{"compound": "Sc2MgO4", "space_group": "R3m", "system": "at 5 GPa", "method": "rigid-ion Morse (force field)", "volume [Å³ per atom]": 12.2}
{"compound": "monoclinic AlGa2InAs4", "space_group": "Cm", "method": "DFT-PBEsol", "mean distance from the As site to its 4 nearest neighbours [Å]": 2.502}
{"compound": "rhombohedral MoTi2ZrN4", "space_group": "R3m", "system": "strained +2.25% in shear between [0001] and [1-100]", "method": "PET-MAD-S 1.6 (machine-learned potential)", "energy relative to the unstrained cell [meV/atom]": 2.774, "shear stress [GPa]": 3.898}
{"compound": "half-Heusler BiPtY", "method": "DFT-PBEsol", "bulk modulus [GPa]": 99}
{"compound": "hexagonal WC", "space_group": "P-6m2", "system": "+1.5% (0001) biaxial strain", "method": "DFT-PBEsol", "theoretical band gap [eV]": 0.00, "lab value": "unstrained WC (P-6m2): band gap 0 eV (a metal, no gap)"}
{"compound": "tetragonal WSnO5", "space_group": "I4mm", "method": "DFT (r2SCAN)", "remark": "doubtful", "hole mass (harmonic mean over directions) [m_e]": 1.514}
{"compound": "rhombohedral AlScN2", "space_group": "R-3m", "method": "DFT (LDA)", "mean electron effective mass [electron masses]": 0.34}
{"compound": "tetragonal LaSm", "space_group": "P4/mmm", "method": "DFT-PBEsol", "lattice constant a [Å]": 3.616, "lattice constant c [Å]": 5.069, "density [g/cm³]": 7.247, "mean distance to the nearest neighbour [Å]": 3.600, "shortest distance from Sm to another atom [Å]": 3.600}
{"compound": "YSc2N3", "space_group": "P4/mmm", "system": "+1.5% biaxial strain in the (100) plane", "method": "DFT-PBEsol", "lattice constant c [Å]": 13.99, "density [g/cm³]": 4.873, "mean distance to the nearest neighbour [Å]": 2.263, "shortest distance from Sc to its first shell of neighbours [Å]": 2.203, "longest distance from Sc to its first shell of neighbours [Å]": 2.414, "strain normal to the (100) plane [%]": -0.687}
{"compound": "monoclinic In6PAs2Sb3", "space_group": "Cm", "system": "+1% (100) biaxial strain", "method": "PW91", "density of states within about 0.4 eV of the Fermi level [states/eV per atom]": 0.442}
{"compound": "monoclinic NiCo3C2", "space_group": "Pm", "system": "-1.2% (001) biaxial strain", "method": "RPBE", "theoretical band gap [eV]": 0.00}
{"compound": "Fe2ZrWO8", "space_group": "Amm2", "method": "PET-OMat-S (machine-learned potential)", "remark": "not the ground state", "lowest optical phonon at the zone centre (negative if imaginary) [cm⁻¹]": 90.30}
{"compound": "orthorhombic Sn4Cu4NiAu3", "space_group": "Amm2", "method": "SevenNet-l3i5 (machine-learned potential)", "lowest optical phonon at the zone centre (negative if imaginary) [cm⁻¹]": 23.04}
{"compound": "monoclinic AlScYN3", "space_group": "Cm", "system": "ε_[010] = +2%, uniaxial", "method": "PET-OMAD-S (machine-learned potential)", "energy relative to the unstrained cell [meV/atom]": 3.695, "uniaxial stress, positive in tension [GPa]": 5.275}
{"compound": "cubic Ni2LaSrS6", "space_group": "Fm-3m", "method": "PET-OMat-S (machine-learned potential)", "lowest optical phonon at the zone centre (negative if imaginary) [cm⁻¹]": -126.7}
{"compound": "cubic PbSrO3", "space_group": "Pm-3m", "method": "SevenNet-0 (machine-learned potential)", "remark": "without LO-TO splitting", "highest zone-center phonon frequency [cm⁻¹]": 569}